DFT results

compound	space group	theory	result	measured
Zn₂AuAlTe₄	I4̄2m, #121	r2SCAN+rVV10	density 6.23 g/cm³; energy above competing phases 31 meV/atom; cohesive energy 3.01 eV/atom	-
MgSb	Pbca, #61	r2SCAN+rVV10	density 4.29 g/cm³; energy above competing phases 44 meV/atom; cohesive energy 2.67 eV/atom	-
Zr3Nb2N6	P63/mmc	HSE06	density 6.93 g/cm³; energy above competing phases 71 meV/atom	-
Ag3PSe4	P21212	r2SCAN+rVV10	density 5.67 g/cm³; energy above competing phases 40 meV/atom; cohesive energy 3.09 eV/atom	-
NaSc₂AsS₂	R3̄m, #166	r2SCAN	density 3.39 g/cm³; energy above competing phases 38 meV/atom; cohesive energy 4.82 eV/atom	-
Mg2GaNbO6	R3	r2SCAN	density 4.85 g/cm³; energy above competing phases 44 meV/atom; cohesive energy 5.72 eV/atom	-
BiHf₄S₃	P6̄m2, #187	r2SCAN	density 11.23 g/cm³; energy above competing phases 96 meV/atom; cohesive energy 5.81 eV/atom; states at Fermi level 0.26 per eV per atom	-
Ta3Re	P4/mmm	r2SCAN	density 17.75 g/cm³; energy above competing phases 18 meV/atom; cohesive energy 8.14 eV/atom; states at Fermi level 0.59 per eV per atom	-
BaCu₂GeTe₄	Ama2, #40	r2SCAN+rVV10	density 5.86 g/cm³; energy above competing phases 99 meV/atom; cohesive energy 3.59 eV/atom	-
PdCu₃Be₄	I4/mmm, #139	revTPSS	density 6.97 g/cm³; states at Fermi level 0.28 per eV per atom	-
CsTlTi4V6O24	R-3	r2SCAN+U	density 3.69 g/cm³; energy above competing phases -5 meV/atom	-
cesium monoantimonide	Pnma, #62	r2SCAN+rVV10	density 4.65 g/cm³; energy above competing phases 47 meV/atom; cohesive energy 2.36 eV/atom; states at Fermi level 0.34 per eV per atom	CsSb (P212121): density = 4.58 g/cm³ (X-ray)
MnRuSn	Cmcm	r2SCAN	density 9.13 g/cm³; energy above competing phases 76 meV/atom; cohesive energy 4.36 eV/atom; states at Fermi level 0.62 per eV per atom	-
magnesium orthosilicate	Fd3̄m, #227	r2SCAN	density 3.57 g/cm³; energy above competing phases 55 meV/atom; cohesive energy 5.80 eV/atom	density = 3.55 g/cm³ (γ spinel, 298 K, magnesium end-member)
CaY₇N₈	Fm3̄m, #225	r2SCAN	density 5.46 g/cm³; energy above competing phases 42 meV/atom; cohesive energy 6.11 eV/atom; states at Fermi level 0.37 per eV per atom	-
Mg₂CoRhO₆	R3, #146	r2SCAN	density 5.29 g/cm³; energy above competing phases 103 meV/atom; cohesive energy 4.79 eV/atom; states at Fermi level 0.43 per eV per atom	-